Computed values

TiGa2F8 (C2/m); DFT-HSE06; volume 13.7 A^3/atom
silver copper chloride (AgCuCl6) (#149); PET-MAD-S 1.6 (machine-learned potential); volume 21.5 A^3/atom